Calculated properties

With r²SCAN+U, we obtain for GaUF6 in Fm-3m a magnetic moment of 0.00 Bohr magnetons per atom.
With r²SCAN, we obtain for K4TcO5 in I4 a magnetic moment of 0.10 Bohr magnetons per atom.
Calculations on Sc8C2O in C2/m with r²SCAN yield a magnetic moment of 0.00 Bohr magnetons per atom.
With r²SCAN, we obtain for Fr2KPbF6 in Fm-3m a magnetic moment of 0.00 Bohr magnetons per atom.
With r²SCAN+rVV10, we obtain for Rb2TcBr4F2 in C2/m a magnetic moment of 0.00 Bohr magnetons per atom.
With r²SCAN+U, we obtain for CeCoO3 in Cmcm a magnetic moment of 0.00 Bohr magnetons per atom.
Calculations on FePd12Pt3 in P4/mmm with r²SCAN yield a magnetic moment of 0.53 Bohr magnetons per atom.
With r²SCAN+U, we obtain for Na2CoGeO4 in Pc a magnetic moment of 0.38 Bohr magnetons per atom.
With r²SCAN, we obtain for FePd5Zn4 in P4/mmm a magnetic moment of 0.37 Bohr magnetons per atom.
With r²SCAN, we obtain for CaCoIr2Ga4 in R-3m a magnetic moment of 0.00 Bohr magnetons per atom.
With r²SCAN, we obtain for ZrTa3Ru4 in Pmmm a magnetic moment of 0.17 Bohr magnetons per atom.
Calculations on YRuO4 in P21/c with r²SCAN yield a magnetic moment of 0.00 Bohr magnetons per atom.